Computed values

Q: What does HISS give for the (110) AgCl surface (P4$_{2}$/mnm, No. 136) (12.5 Å film) (remark: doubtful: the cells may differ in a second way, such as a distortion that only some of them made, so their differences needn't come from the stated change)?
A: The CBM depth below vacuum is 4.3 eV.
In the lab, AgCl (Fm-3m) shows an electron affinity of 3 eV.

Q: What does r2SCAN give for the (11$\bar{2}$0) InAl$_{4}$AsSb$_{4}$ surface (R3m, No. 160) (8.7 Å film)?
A: The CBM depth below vacuum is 4.0 eV.

Task: estimate the r2SCAN+D3(BJ)-ATM result for the (010) Mg$_{2}$Cd$_{2}$S$_{3}$Se surface (Cm, No. 8) (4.1 Å film).
Answer: CBM depth below vacuum 3.3 eV

Q: What does r2SCAN give for a sheet of MnS2?
A: The CBM depth below vacuum is 5.4 eV.